Simulation summary

At the r2SCAN meta-GGA level, hexagonal U2Co3Si (P6_3/mmc, no. 194) shows a bulk elastic modulus of 185 GPa.